DFT results

At the HSE06 on r2SCAN geometries level, an In atom (bonded to 5 O at 2.11 to 2.28 Å) in amorphous In-Zn-O with In:Zn = 5:1 (sample 3, generated by quenching, no defect introduced) (remark: such values missed their lab check, which had only other elements; a learned potential made the glass) shows a ¹¹⁵In nuclear quadrupole coupling constant (C_Q) of 323 MHz. At the LAK on r2SCAN geometries level, an In atom (bonded to 5 O; to 6 O without the defect; 3.16 Å from the defect) at interstitial H (charge -1; as a hydroxyl; nearest metals In at 2.6 Å, In at 2.7 Å, In at 2.7 Å, In at 2.8 Å and In at 2.9 Å) in amorphous In-Ga-Zn oxide (In:Ga:Zn = 2:3:1) (remark: such values missed their lab check, which had only other elements; a learned potential made the glass; it may ionize in a larger cell; metals trap two of the electrons, and in HSE06 such forms are almost never as stable as charge +1; includes a lasting rearrangement of the glass; the sign means little, as η is near 1) shows a ¹¹⁵In nuclear quadrupole coupling constant (C_Q) of 175 MHz. At the LAK on r2SCAN geometries level, an In atom (bonded to 5 O and 1 H; to 5 O without the defect; 1.98 Å from the defect) at two interstitial H from a split H2 (charge 0; as one H on metal and a hydroxyl; the metals nearest to either H are Zn at 1.8 Å, In at 2.0 Å, Zn at 2.5 Å, In at 2.6 Å and In at 2.6 Å) in amorphous In-Zn-O with In:Zn = 2:1 (remark: such values missed their lab check, which had only other elements; a learned potential made the glass) shows a ¹¹⁵In nuclear quadrupole coupling constant (C_Q) of -132 MHz. According to r2SCAN, an In atom (bonded to 5 O at 2.05 to 2.26 Å) in amorphous InGaZnO_x (In/Ga/Zn molar ratio 3/2/1) (sample 8, generated by quenching, no defect introduced) (remark: such values missed their lab check, which had only other elements; a learned potential made the glass) has a ¹¹⁵In nuclear quadrupole coupling constant (C_Q) of -140 MHz and an EFG asymmetry parameter η of 0.74. At the HSE06 on r2SCAN geometries level, an In atom (bonded to 5 O; 2.64 Å from the defect) at an O vacancy holding two H (charge +2; as one H on metal and a hydroxyl; the missing O was bonded to 2 In and 2 Zn; nearest metals Zn at 1.9 Å, In at 2.4 Å, Zn at 2.7 Å, In at 2.7 Å and Zn at 3.1 Å) in amorphous In-Zn-O with In:Zn = 1:2 (remark: such values missed their lab check, which had only other elements; a learned potential made the glass) shows a ¹¹⁵In nuclear quadrupole coupling constant (C_Q) of -174 MHz. At the r2SCAN level, an In atom (bonded to 5 O; 2.85 Å from the defect) at interstitial H (charge +1; as a hydroxyl; nearest metals Ga at 2.3 Å, In at 2.6 Å, In at 2.8 Å, Ga at 3.1 Å and In at 3.2 Å) in amorphous In-Ga-Zn oxide (In:Ga:Zn = 2:1:1) (remark: such values missed their lab check, which had only other elements; a learned potential made the glass; includes a lasting rearrangement of the glass) shows a ¹¹⁵In nuclear quadrupole coupling constant (C_Q) of 291 MHz and an EFG asymmetry parameter η of 0.85. At the HSE06 on r2SCAN geometries level, an In atom (bonded to 6 O; 3.51 Å from the defect) at an O vacancy holding one H (charge -1; as H on metal; the missing O was bonded to 3 In; nearest metals In at 2.0 Å, In at 2.1 Å, In at 2.3 Å, In at 3.1 Å and In at 3.3 Å) in amorphous InGaZnO_x (In/Ga/Zn molar ratio 4/1/1) (remark: such values missed their lab check, which had only other elements; a learned potential made the glass; metals trap two of the electrons, and in HSE06 such forms are almost never as stable as charge +1; includes a lasting rearrangement of the glass) shows a ¹¹⁵In nuclear quadrupole coupling constant (C_Q) of -203 MHz. According to HSE06 on r2SCAN geometries, an In atom (bonded to 5 O and 1 H; to 6 O without the defect; 2.16 Å from the defect) at an O vacancy with one H 2.0 Å away (charge -1; as H on metal; the missing O was bonded to 3 In; the metals nearest to the vacant site are In at 1.7 Å, In at 1.7 Å, In at 2.2 Å, Ga at 3.6 Å and Ga at 3.6 Å) in amorphous InGaZnO_x (In/Ga/Zn molar ratio 3/1/2) (remark: such values missed their lab check, which had only other elements; a learned potential made the glass; metals trap two of the electrons, and in HSE06 such forms are almost never as stable as charge +1) has a ¹¹⁵In nuclear quadrupole coupling constant (C_Q) of -131 MHz. According to HSE06 on r2SCAN geometries, an In atom (bonded to 5 O; 3.59 Å from the defect) at an O vacancy holding one H (charge -1; as H on metal; the missing O was bonded to 1 In, 1 Ga and 1 Zn; nearest metals Ga at 1.5 Å, Zn at 1.7 Å, In at 2.3 Å, Zn at 3.0 Å and Zn at 3.3 Å) in InGaZnO₄ (amorphous, low density, 5.24 g/cm³) (remark: such values missed their lab check, which had only other elements; a learned potential made the glass; it may ionize in a larger cell; metals trap two of the electrons, and in HSE06 such forms are almost never as stable as charge +1; the sign means little, as η is near 1) has a ¹¹⁵In nuclear quadrupole coupling constant (C_Q) of -202 MHz. At the r2SCAN level, an In atom (bonded to 6 O; to 5 O without the defect; 3.73 Å from the defect) at an O vacancy (charge 0; the missing O was bonded to 2 In and 2 Zn; nearest metals Zn at 1.5 Å, In at 1.9 Å, In at 2.3 Å, Zn at 2.3 Å and Zn at 3.5 Å) in amorphous InGaZnO_x (In/Ga/Zn molar ratio 3/1/1) (remark: such values missed their lab check, which had only other elements; a learned potential made the glass; it may ionize in a larger cell) shows a ¹¹⁵In nuclear quadrupole coupling constant (C_Q) of 296 MHz and an EFG asymmetry parameter η of 0.60. According to HSE06 on r2SCAN geometries, an In atom (bonded to 6 O; to 5 O without the defect; 2.54 Å from the defect) at an O vacancy (charge +2; the missing O was bonded to 3 In; nearest metals In at 1.8 Å, In at 2.1 Å, In at 2.5 Å, In at 3.3 Å and Ga at 3.3 Å) in amorphous In-Ga oxide (In:Ga = 2:1) (remark: such values missed their lab check, which had only other elements; a learned potential made the glass; includes a lasting rearrangement of the glass) has a ¹¹⁵In nuclear quadrupole coupling constant (C_Q) of 136 MHz. According to HSE06 on r2SCAN geometries, an In atom (bonded to 5 O at 2.05 to 2.25 Å) in glassy In₂O₃ (sample 7, generated by quenching, no defect introduced) (remark: such values missed their lab check, which had only other elements; a learned potential made the glass; the sign means little, as η is near 1) has a ¹¹⁵In nuclear quadrupole coupling constant (C_Q) of -220 MHz.